First-principles data

| Formula | System | Method | Remark | −E_form per atom of the adsorbed cluster, relative to isolated adatoms (positive = stable) [eV] | Adatom detachment energy (one atom, final state an isolated adatom) [eV] | per-atom energy with the bulk metal as zero [eV] | Binding energy per atom relative to free atoms (positive = bound) [eV] |
|---|---|---|---|---|---|---|---|
| a 3-atom Co cluster on α-cristobalite SiO2(101) with 4.9 Si-H per nm² | lowest form found, unreacted with the surface | rev-vdW-DF2 | the same calculation in r2SCAN+rVV10 missed its lab check; rests on an intact structure that is metastable against reacting with the surface; a cluster reacted with the surface in this method; the flat form may be barely stable, or a saddle; the heaped form may be barely stable, or a saddle | 2.13 | 3.30 | 2.84 | 2.33 |